Simulation summary

Crystal	Symmetry	Case	Functional	Remark	Result
a-SiO$_2$ surface at a coverage of 4.1 OH/nm²	-	band of the Si-O stretch of OH bonded to Si (the lower in wavenumber of 2 such; one mode per cell) at the reacting site before the step O-H* + O-Hf(C5H5)(NMe2)2* → (O)2Hf(C5H5)(NMe2)* + HNMe2 (earlier: HfCp(NMe2)3 binds at O-H and loses NMe2 as HNMe2), lateral cell size 1.5 nm²	DFT-PBEsol	not checked against measurements; one small patch, and a learned potential made the glass	IR intensity per cell from the dynamic dipole normal to the surface 1.6 km/mol
diamond-cubic Ge (Fd-3m) with 3.12% of its atoms replaced by Cd (1.4×10²¹ cm⁻³)	-	periodically repeated neutral dopants, lattice constants fixed at the undoped r2SCAN values, no SOC, L-point conduction band edge	LAK on r2SCAN geometries	not checked against measurements	change in VBM energy due to doping, with the host atom cores as reference 0.467 eV; valence-band-edge spectral weight after doping 77 %; atom-projected weight of Cd at the valence band edge E$_V$ 8.5 %; dopant-induced CB edge shift (host-core reference) 0.135 eV; spectral weight retained by the conduction band edge 84 %; Cd character of the CBM 0.8 %
bare α-Al2O3(0001)	-	reaction SiH4 → SiH3* + H* (dissociative adsorption), 1.37 nm² cell	RPBE//r2SCAN+rVV10	not checked against measurements; other bonds change too	energy of reaction from isolated reactants to product -1.45 eV
diamond-cubic germanium	-	indium-vacancy complex ($\mathrm{Vac_{Ge}}$–$\mathrm{In_{Ge}}$), net spin moment: 1 μB for charge 0, 0 μB for charge -1	hybrid DFT (HSE06)	it has rearranged away from the named sites; a lower electronic state was found; the spin is unsure; depends on the cell's size	mass-weighted structural difference ΔQ = (Σ m$_i$ ΔR_i²)^½ between charge states 0 and -1 0.82 amu^½ Å; maximum ionic displacement between the 0 and -1 charge states 0.03 Å
hydroxyl-terminated hexagonal La$_2$O$_3$(0001) with a surface OH density of 10.0 nm⁻²	-	surface O atom (bonded to O and 3 La; 2.6 Å below the adsorbate-free surface's top heavy atom) beside reacted Cl2 (split into 2 × Cl (on La)), θ = 0.83 nm⁻²	r2SCAN on r2SCAN+rVV10 geometries	one of several forms of this termination; the surface is metastable, as it has a lower form; other products may be lower; a little less sure, as it converged slowly	Bader atomic charge q(O) in the core-hole final state, hole charge counted -0.42 e
amorphous oxide with a metal composition of In:Ga:Zn = 2:3:1	-	Zn atom (bonded to 4 O; to 5 O without the defect; 3.92 Å from the defect) at interstitial H (charge -1; as H on metal; nearest metals Ga at 1.9 Å, In at 1.9 Å, Ga at 3.0 Å, Ga at 3.2 Å and Ga at 3.3 Å)	DFT (r2SCAN)	such values missed their lab check; a learned potential made the glass; usually not the lowest form at this charge	⁶⁷Zn NQCC (C_Q) -23.3 MHz; η$_Q$ 0.34
amorphous In-Ga-Zn oxide (In:Ga:Zn = 1:3:6)	-	Ga atom (bonded to 4 O; 3.60 Å from the defect) at an O vacancy with one H 2.3 Å away (charge -1; as H on metal; the missing O was bonded to 1 Ga and 3 Zn; the metals nearest to the vacant site are Ga at 1.5 Å, Zn at 1.7 Å, Zn at 1.7 Å, Zn at 2.6 Å and In at 3.4 Å)	DFT (r2SCAN)	not checked against measurements; a learned potential made the glass; metals trap two of the electrons, and in HSE06 such forms are almost never as stable as charge +1; without the cell's charged background, about 0.2 eV higher per unit of positive charge; with the core hole its sign may differ	Ga 1s XPS binding energy shift (initial-state approximation) referenced to the mean of all Ga sites in the defect-free film -0.06 eV; Ga 1s binding energy shift without final-state effects, relative to the same atom in the absence of the defect -0.09 eV
solid In(C13H30N3S)(Me)2 (C13H30N3S has SMILES CC(C)(C)N=S(C)(=NC(C)(C)C)[N-]C(C)(C)C)	-	molecular crystal (hypothetical), prototype: Al analogue, space group: P21/c, f.u. per primitive cell: 8, disorder: approximated by an ordered model	r2SCAN+rVV10//rev-vdW-DF2	the same calculation in rev-vdW-DF2 missed its lab check on differences between like compounds; the real compound may be bridged, and far less volatile	static sublimation energy without vibrational contributions 113.8 kJ/mol; latent heat of sublimation at 298 K, estimated by subtracting 2RT from the static energy 108.8 kJ/mol
Ru	P63/mmc	Cu-O pair (Cu on Ru's site and interstitial O), 96-site supercell, 1.80 Å apart, sharing no host neighbours, O beside 3 Ru	DFT (r2SCAN)	-	minimum O-Ru distance 1.92 Å
CO on non-hydrogen-terminated diamond(100)(2×1) with symmetric dimer rows	-	coverage 0.99 × 10¹⁴ cm⁻², molecular state	r2SCAN+rVV10	this method missed its lab check; a lower magnetic state wasn't used	adsorption energy (negative if bound) -1.49 eV
a 3-atom Sb cluster on bare CoSi2(111), ending in a Si-Co-Si trilayer	-	unreacted with the surface	RPBE	the same calculation in r2SCAN+rVV10 missed its lab check	total energy difference, heaped or upright configuration minus flat-lying configuration 1.94 eV
the reaction SiH4* + F* → SiH3* + HF* on Si-terminated tetragonal MoSi2(112) precovered with 9.7 F per nm²	-	1.24 nm² cell	harmonic transition-state theory on RPBE//rev-vdW-DF2	the surface itself rearranges; the layer rearranges into a higher form than its reference, and a lower one may exist; may include a further rebuilding of the surface	log10 of the forward rate coefficient in s⁻¹ per surface site at 200 °C, for unit coverages of the reactants -13.0; log10 of the forward rate coefficient in s⁻¹ per surface site at 300 °C, for unit coverages of the reactants -8.6; log10 of the forward rate coefficient in s⁻¹ per surface site at 400 °C, for unit coverages of the reactants -5.6; log10 of the reverse rate constant in s⁻¹ at 300 °C, per site at unit coverages -1.3
cubic molybdenum	#229	substitutional-interstitial Si-O pair (Si on the Mo site), 3.30 Å pair in a 108-site cell, 2 host atoms common to both first shells, O–Mo coordination number 4	DFT (r2SCAN)	-	change in relaxation volume upon pair formation 0.5 Å³; greatest distance moved by a host atom 0.34 Å; Si Bader charge -0.55 e; minimum Si-Mo distance 2.68 Å; displacement of Si from the ideal lattice site 0.08 Å; O Bader charge -1.25 e
baddeleyite-type hafnium(IV) oxide	-	lanthanum on the hafnium site adjacent to carbon on the oxygen site ($\mathrm{La_{Hf}}$–$\mathrm{C_{O}}$), charge 0, spin 1/2, on the O site with 4 Hf at a mean 2.20 Å, about C1 symmetry, nucleus: Hf with 6 O at 2.02 to 2.21 Å and 1 C at 2.49 Å, 2.49 Å from the atom with the most spin	PBEsol on HSE06 geometries	the isotropic part lacks core polarization	Hf-177 isotropic HFCC 72.6 MHz; ¹⁷⁷Hf dipolar HFC A$_{dip}$ (A∥ = A$_{iso}$ + 2A_dip) 11.4 MHz
monoclinic indium gallium zinc oxide	#10	native oxygen interstitial adjacent to aluminum on the gallium site ($\mathrm{O_{i}}$–$\mathrm{Al_{Ga}}$), ordered-cation model, N↑ − N↓ equivalent to 1 μB at q = +1 and 0 μB at q = 0	HISS	this method missed its lab check	(+1/0) CTL above the VBM 1.19 eV; (+1/0) CTL below the CBM 2.85 eV
decomposition step of surface-bound cyclic CH$_2$CH$_2$CH$_2$CH$_2$CH$_2$CH$_2$CH$_2$CH$_2$ to cyclic CH$_2$CH$_2$CH$_2$CH$_2$CH$_2$CH$_2$CH$_2$CH plus adsorbed H on Rh(100)	-	-	rev-vdW-DF2	not checked against measurements	reaction energy with each species adsorbed separately -0.03 eV